Simulation summary

ScIn2N3 (P3m1), biaxially strained by +1% in the (0001) plane by HSE06 hybrid DFT → theoretical band gap 1.58 eV
BaSrMg4Ag6 (P6/mmm) by r2SCAN meta-GGA → DOS within ~0.4 eV of E_F 0.444 states/eV per atom